Computed values

| compound | symmetry | functional | remark | bulk modulus [GPa] |
|---|---|---|---|---|
| Mg<sub>3</sub>AgGa<sub>2</sub>Al<sub>3</sub> | No. 189 | HSE | - | 67 |
| Sr<sub>6</sub>SSe<sub>3</sub>Te<sub>2</sub> | No. 12 | PET-OMAD-S (machine-learned potential) | - | 45 |
| Sc<sub>2</sub>NO | No. 166 | MACE-MPA-0 (machine-learned potential) | - | 169 |
| Mg3Zn2O5 | R-3m | PET-OMat-S (machine-learned potential) | - | 152 |
| ordered Ge<sub>0.5</sub>Sn<sub>0.5</sub>O<sub>2</sub> | No. 65 | r²SCAN | - | 230 |
| Be2Si2PAs3 | C2 | PET-OMat-S (machine-learned potential) | - | 80 |
| La2Rh2AlSi | P4mm | PET-OMat-S (machine-learned potential) | - | 61 |
| Sc<sub>2</sub>RuCo | No. 225 | GGA-PBEsol | - | 145 |
| Ta<sub>3</sub>Mo<sub>4</sub> | No. 160 | GGA-PBEsol | - | 251 |
| Fe2Sb2O7 | C2/m | r²SCAN | not the ground state | 83 |
| TaAgAl | No. 74 | GGA-PBEsol | - | 170 |
| Al<sub>7</sub>P<sub>2</sub>Sb<sub>5</sub> | No. 160 | GGA-PBEsol | - | 60 |
| Cd<sub>2</sub>Ge | No. 225 | HSE | - | 52 |
| Hf<sub>4</sub>Nb<sub>3</sub> | No. 139 | PET-OMat-S (machine-learned potential) | - | 115 |
| ordered Mg<sub>0.5</sub>Hg<sub>0.5</sub>S | No. 8 | GGA-PBEsol | - | 58 |
| strontium thioaluminate (SrAl<sub>2</sub>S<sub>4</sub>) | No. 97 | GGA-PBEsol | - | 40 |
| MoTaSe4 | P-6m2 | HSE06+D3(BJ) | - | 65 |
| LaLu<sub>2</sub>Zn | No. 99 | PET-OMat-S (machine-learned potential) | - | 44 |
| CaMoN<sub>2</sub> | No. 194 | SevenNet-0 (machine-learned potential) | - | 371 |
| ordered Al<sub>0.5</sub>In<sub>0.5</sub>Zr<sub>2</sub>C | No. 187 | PET-MAD-S 1.6 (machine-learned potential) | - | 110 |
| Sc<sub>4</sub>SnB<sub>2</sub>Se | No. 187 | MACE-MPA-0 (machine-learned potential) | - | 72 |
| NbTiGeSi<sub>3</sub> | No. 5 | PET-OMat-S (machine-learned potential) | - | 147 |
| NiCo<sub>2</sub>In<sub>3</sub> | No. 123 | HSE12s | doubtful | 93 |
| W<sub>2</sub>IrRu | No. 65 | PET-MAD-S 1.6 (machine-learned potential) | - | 272 |